{"formula": "wurtzite ZnO", "sg": "P63mc", "case": "N on O's site next to a vacancy of Zn, charge -2, spin 1/2, about Cs symmetry, nucleus: Zn with 1 N at 1.90 Å and 3 O at 1.98 to 2.03 Å, 1.9 Å from the atom with the most spin, mean of 2 alike", "xc": "PBEsol on HSE06 geometries", "remark": "the isotropic part lacks core polarization", "isotropic hyperfine coupling constant of ⁶⁷Zn [MHz]": -29.0, "⁶⁷Zn anisotropic hyperfine constant b (A∥ = a + 2b) [MHz]": -3.24}